Calculated properties

With DFT-r2SCAN, we obtain for Ni2CuGe4 in R-3m a C_abs/V of a small sphere in water (400–700 nm) of 14 μm²/μm³ and a C_abs/V of a small sphere in water (700–1350 nm) of 4.2 μm²/μm³.
With DFT-r2SCAN, we obtain for Pt4Cu7Au in P-3m1 a Pt 5d PDOS per atom integrated over occupied states of 9.1, a band center ε_5d − EF of occupied Pt states of -3.57 eV, a Cu 3d PDOS per atom integrated over occupied states of 9.8, a band center ε_3d − EF of occupied Cu states of -2.57 eV, an Au 5d PDOS per atom integrated over occupied states of 9.7 and a band center ε_5d − EF of occupied Au states of -5.03 eV.
With r2SCAN+U, we obtain for GdCrIrO6 in P-31c a me* in the ab plane of 1.9 m_0 and an electron effective mass along [001] of 0.65 m_0.
Calculations on MgPtF6 in C2/m with r2SCAN+rVV10 yield a modulus of elasticity in shear of 28.2 GPa, a Young's modulus (Y) of 71.4 GPa, a Poisson's ratio ν of 0.27, a mass density of 5.68 g/cm^3, a bulk modulus (K) of 37.8 GPa and a universal anisotropy of 6.1.
Calculations on Sr3Mg2As4 in C2/m with r2SCAN+rVV10 yield a modulus of elasticity in shear of 31.4 GPa, a Young's modulus (Y) of 77.5 GPa, a Poisson's ratio ν of 0.23, a mass density of 4.30 g/cm^3, a bulk modulus (K) of 48.5 GPa and a universal anisotropy of 0.31.
With r2SCAN+rVV10 shifted to the HSE06 gap, we obtain for LaAgSn2Se4 in P2/m a theoretical offset of the absorption onset above the band gap of 0.55 eV, an energy at which direct absorption first reaches 10 per micrometre of 2.01 eV, an α_direct at λ = 589 nm of 17 per μm and a theoretical maximum power conversion efficiency of a 0.5 μm thick solar cell from direct absorption of 19.6 %.
Calculations on CaPd4As2 in Cmmm with DFT-r2SCAN yield an interband part of Im ε(ω) at a photon energy of 0.5 eV of 68, an interband part of Im ε(ω) at a photon energy of 0.75 eV of 46, an interband part of Im ε(ω) at a photon energy of 1 eV of 30, an interband part of Im ε(ω) at a photon energy of 1.25 eV of 23, an interband part of Im ε(ω) at a photon energy of 1.5 eV of 17 and an interband part of Im ε(ω) at a photon energy of 2 eV of 13.
With DFT-r2SCAN, we obtain for Ni2PdCu in P4/mmm a nickel site moment of 0.75 μ_B and a palladium site moment of 0.20 μ_B.
With DFT-r2SCAN, we obtain for L12 VIr3 an unscreened Drude plasma energy of 5.59 eV, a localized surface plasmon resonance quality factor −ε1/ε2 at 633 nm of 0.02, an opaque-surface solar absorptance α_sol of 31 %, a daylight transmission at 10 nm thickness of 8 % and a mean imaginary dielectric constant ε₂ due to interband transitions at wavelengths of 800 to 2500 nm of 63.
With DFT-r2SCAN, we obtain for BaSn in I41/amd a product of resistivity and electron mean free path along the least favourable axis of 595 ×10⁻¹⁶ Ω m².
Calculations on Cs2AcPu2O7 in I4/mmm with r2SCAN+U yield a shortest Pu–O bond length of 2.02 angstrom, a shortest Ac–O bond length of 2.80 angstrom and a shortest Cs–O bond length of 3.08 angstrom.
With r2SCAN+rVV10, we obtain for CrPS3 in Pnma a net spin moment of 0.00 μB per atom.
With DFT-r2SCAN, we obtain for Sc2SbSe in P-6m2 a reflectance at a wavelength of 450 nm of 32 %, a reflectance at a wavelength of 550 nm of 34 %, a reflectance at a wavelength of 633 nm of 35 % and a reflectance at a wavelength of 650 nm of 35 %.
Calculations on CoPO4·H2O in C2/c with r2SCAN+U shifted to the HSE06 gap yield an index of refraction at 589 nm for light polarized 54° from the c-axis of 1.75, an index of refraction along b at a wavelength of 589 nm of 1.98 and a refractive index n at 30° from [100] (λ = 589 nm) of 2.47.
With DFT-r2SCAN, we obtain for La3Ga2 in P4/mbm an interband part of Im ε(ω) at a photon energy of 3 eV of 7.4 and an interband part of Im ε(ω) at a photon energy of 5 eV of 7.9.
Calculations on Cu5Ge in R32 with DFT-r2SCAN yield a real part of the dielectric function at 633 nm of -15 and an ε″(633 nm) of 13.
With r2SCAN+U, we obtain for MnPaGe2O8 in I-4m2 a theoretical band gap including spin-orbit coupling of 0.00 eV.
With DFT-r2SCAN, we obtain for Sr6Ag2Au in P21/c a DOS(EF) (with SOC) of 0.74 per eV per atom.
In experiments on FeAs (westerveldite, Pnma), the formation enthalpy is -43.51 kJ/mol (298.15 K). Calculations on iron monoarsenide in P63/mmc with DFT-r2SCAN yield a heat of formation of -0.06 eV per atom.
With r2SCAN+rVV10, we obtain for C18H14O4S3 in P21 a conduction-band density-of-states effective mass of 10 m_0, an effective density of states at the conduction band edge at 300 K of 8.5e+20 cm⁻³, an energy difference between the first and second conduction bands of 0.00 eV, a density of states effective mass of holes of 15 m_0, a NV (300 K) of 1.5e+21 cm⁻³ and a ΔE(VB1–VB2) of 0.00 eV.
With r2SCAN+rVV10, we obtain for Er2TeSe2 in Immm an atomic volume of 30.4 Å³/atom.
With DFT-r2SCAN, we obtain for IrPdPt6 in P4/mmm a μ0M of 0.23 T and a spin polarization ratio at the Fermi level of 5 %.
Calculations on TaRu in Pmma with DFT-r2SCAN yield an avg. Bader vol. (Ta) of 13.4 Å^3 and an avg. Bader vol. (Ru) of 18.0 Å^3.
Calculations on Tl2HI2 in C2/m with r2SCAN shifted to the HSE06 gap with spin–orbit coupling yield a theoretical offset of the absorption onset above the band gap of 0.04 eV, an energy at which direct absorption first reaches 10 per micrometre of 2.75 eV, an α_direct at λ = 589 nm of 0.00 per μm and a theoretical maximum power conversion efficiency of a 0.5 μm thick solar cell from direct absorption of 16.1 %.
With DFT-HSE06, we obtain for SrMgSn2Se4 in P2/m a theoretical minimum vertical gap between the valence and conduction bands of 0.80 eV, a theoretical band gap including spin-orbit coupling of 0.76 eV and a theoretical SOC-corrected minimum direct gap of 0.76 eV.
Calculations on A15 V3Al with DFT-r2SCAN yield a mass density of 5.26 g/cm^3.
Calculations on TlIn3F10 in Pmma with DFT-r2SCAN yield an In 5p PDOS per atom integrated over occupied states of 0.5, a band center ε_5p − E_VBM of occupied In states of -3.45 eV, a F 2p PDOS per atom integrated over occupied states of 5.6 and a band center ε_2p − E_VBM of occupied F states of -2.37 eV.
Calculations on CsTi2Cl7 in P2/c with r2SCAN+U+rVV10 yield a mh* along c of 22 m_0.
Calculations on Cs2HgSnCl6 in Fm-3m with r2SCAN+rVV10 yield a ΔE(VB1–VB2) of 2.04 eV.
With DFT-r2SCAN, we obtain for NaTlCa2F8 in Pmmm a b-axis hole mass mh,b of 1.0 m_0.
With r2SCAN+rVV10, we obtain for NaPaSe2 in R-3m a size of the spin moment per protactinium atom with spin-orbit interaction included of 1.24 μ_B.
Calculations on Ca3ZnCoO6 in C2/c with DFT-HSE06 yield a theoretical electronic band gap of 2.80 eV.